Crystal & System & Method & Result \\
\hline
yttrium-doped wurtzite GaN (33.3% of cation sites) & +2% biaxially strained (0001) film, disorder represented by a single Ga₃₂Y₁₆N₄₈ SQS, concerted polarization flip through the flat-layered hexagonal structure & PBEsol & Psp (half the switching charge along c) 95.2 μC/cm2 \\
Pca2₁ HfO₂ & stress-free, uniform polarization reversal through the tetragonal structure & r2SCAN & Psp (half the switching charge along c) 52.2 μC/cm2 \\
wurtzite ZnO with 25% Mg on the cation sublattice, the Mg atoms occupying only every other basal plane & no applied stress, Zn₃₆Mg₁₂O₄₈ supercell, polarization reversed uniformly by way of the layered hexagonal phase & r2SCAN+rVV10 & Psp (half the switching charge along c) 83.1 μC/cm2; average anion displacement relative to the cations 1.213 Å; effective anion charge averaged over the switching path -2.00 e \\
wurtzite AlN with Gd on 8.33% of the cation sites & (0001) film at +2% biaxial strain, one quasi-random Al44Gd4N48 cell, uniform polarization reversal through the layered hexagonal structure & PBEsol & Psp (half the switching charge along c) 115.9 μC/cm2 \\
gadolinium-doped wurtzite AlN (33.3% of cation sites) & -2% biaxially strained (0001) film, disorder represented by a single Al₃₂Gd₁₆N₄₈ SQS, concerted polarization flip through the flat-layered hexagonal structure & PBEsol & Psp (half the switching charge along c) 118.2 μC/cm2 \\
wurtzite GaN with Mg on 6.25% of the cation sites and compensating vacancies on 2.08% of the N sites & stress-free, one quasi-random Ga45Mg3N47 cell, uniform polarization reversal through the layered hexagonal structure & PBEsol & Psp (half the switching charge along c) 129.5 μC/cm2 \\
boron-doped wurtzite Al₀.₆₇Sc₀.₃₃N (8.33% of cation sites) & zero pressure, single Al₂₈Sc₁₆B₄N₄₈ SQS realization, uniform (no nucleation or domain walls) switching through the layered hexagonal structure & PBEsol & Psp (half the switching charge along c) 96.5 μC/cm2 \\
scandium-doped wurtzite GaN (8.33% of cation sites) & -1% biaxially strained (0001) film, disorder represented by a single Ga₄₄Sc₄N₄₈ SQS, concerted polarization flip through the flat-layered hexagonal structure & PBEsol & Psp (half the switching charge along c) 134.3 μC/cm2 \\
wurtzite Al0.83Sc0.17N with Y on 8.33% of the cation sites & stress-free, one quasi-random Al36Sc8Y4N48 cell, uniform polarization reversal through the layered hexagonal structure & r2SCAN+rVV10 & Psp (half the switching charge along c) 114.9 μC/cm2; average anion displacement relative to the cations 1.097 Å; effective anion charge averaged over the switching path -3.00 e \\
yttrium-doped wurtzite Al₀.₆₇Sc₀.₃₃N (12.5% of cation sites) & zero pressure, single Al₂₆Sc₁₆Y₆N₄₈ SQS realization, uniform (no nucleation or domain walls) switching through the layered hexagonal structure & LDA & Psp (half the switching charge along c) 90.5 μC/cm2 \\
gadolinium-doped wurtzite Al₀.₆₇Sc₀.₃₃N (16.7% of cation sites) & zero pressure, single Al₂₄Sc₁₆Gd₈N₄₈ SQS realization, uniform (no nucleation or domain walls) switching through the layered hexagonal structure & PBEsol & Psp (half the switching charge along c) 90.4 μC/cm2 \\
gallium-doped wurtzite Al₀.₆₇Sc₀.₃₃N (16.7% of cation sites) & 0% biaxially strained (0001) film, disorder represented by a single Al₂₄Sc₁₆Ga₈N₄₈ SQS, concerted polarization flip through the flat-layered hexagonal structure & r2SCAN+rVV10 & Psp (half the switching charge along c) 112.7 μC/cm2; average anion displacement relative to the cations 1.089 Å; effective anion charge averaged over the switching path -3.02 e \\
boron-doped wurtzite AlN (8.33% of cation sites) & -3% biaxially strained (0001) film, disorder represented by a single Al₄₄B₄N₄₈ SQS, concerted polarization flip through the flat-layered hexagonal structure & PBEsol & Psp (half the switching charge along c) 152.8 μC/cm2 \\
yttrium-doped wurtzite Al₀.₈₃Sc₀.₁₇N (16.7% of cation sites) & zero pressure, single Al₃₂Sc₈Y₈N₄₈ SQS realization, uniform (no nucleation or domain walls) switching through the layered hexagonal structure & r2SCAN & Psp (half the switching charge along c) 107.9 μC/cm2 \\
GaN (wurtzite, P6_3mc) & biaxially strained (+3%) (0001) film, coherent polarization reversal through the layered hexagonal phase & LDA & Psp (half the switching charge along c) 125.5 μC/cm2 \\
scandium-doped wurtzite AlN (27.1% of cation sites) & -1% biaxially strained (0001) film, disorder represented by a single Al₃₅Sc₁₃N₄₈ SQS, concerted polarization flip through the flat-layered hexagonal structure & r2SCAN+rVV10 & Psp (half the switching charge along c) 122.2 μC/cm2; average anion displacement relative to the cations 1.150 Å; effective anion charge averaged over the switching path -2.97 e \\
yttrium-doped wurtzite AlN (4.17% of cation sites) & zero pressure, single Al₄₆Y₂N₄₈ SQS realization, uniform (no nucleation or domain walls) switching through the layered hexagonal structure & PBEsol & Psp (half the switching charge along c) 130.4 μC/cm2 \\
gadolinium-doped wurtzite Al₀.₇₅Sc₀.₂₅N (2.08% of cation sites) & zero pressure, single Al₃₅Sc₁₂GdN₄₈ SQS realization, uniform (no nucleation or domain walls) switching through the layered hexagonal structure & r2SCAN & Psp (half the switching charge along c) 116.5 μC/cm2 \\
wurtzite GaN with 16.7% Sc on the cation sublattice, the Sc atoms occupying only every other basal plane & no applied stress, Ga₄₀Sc₈N₄₈ supercell, polarization reversed uniformly by way of the layered hexagonal phase & PBEsol & Psp (half the switching charge along c) 126.3 μC/cm2 \\
wurtzite AlN with Sc on 25% of the cation sites & (0001) film at 0% biaxial strain, one quasi-random Al36Sc12N48 cell, uniform polarization reversal through the layered hexagonal structure & PBEsol & Psp (half the switching charge along c) 115.6 μC/cm2 \\
boron-doped wurtzite GaN (4.17% of cation sites) & zero pressure, single Ga₄₆B₂N₄₈ SQS realization, uniform (no nucleation or domain walls) switching through the layered hexagonal structure & r2SCAN & Psp (half the switching charge along c) 135.9 μC/cm2 \\
scandium-doped wurtzite GaN (50% of cation sites) & 0% biaxially strained (0001) film, disorder represented by a single Ga₂₄Sc₂₄N₄₈ SQS, concerted polarization flip through the flat-layered hexagonal structure & LDA & Psp (half the switching charge along c) 99.4 μC/cm2 \\
magnesium-doped wurtzite ZnO (16.7% of cation sites) & -1% biaxially strained (0001) film, disorder represented by a single Zn₄₀Mg₈O₄₈ SQS, concerted polarization flip through the flat-layered hexagonal structure & LDA & Psp (half the switching charge along c) 91.2 μC/cm2 \\
gadolinium-doped wurtzite GaN (8.33% of cation sites) & -1% biaxially strained (0001) film, disorder represented by a single Ga₄₄Gd₄N₄₈ SQS, concerted polarization flip through the flat-layered hexagonal structure & r2SCAN+rVV10 & Psp (half the switching charge along c) 131.5 μC/cm2; average anion displacement relative to the cations 1.302 Å; effective anion charge averaged over the switching path -2.94 e \\